DFT results

Formula	System	Functional	Remark	Energy of the strained cell relative to the stress-free cell [meV per formula unit]	Average in-plane normal stress (positive in tension) [GPa]
rutile phase of TiO2	(101) film at +0.5% biaxial strain, space group P1	r2SCAN+rVV10	not checked against measurements; its symmetry isn't settled	2.0	1.9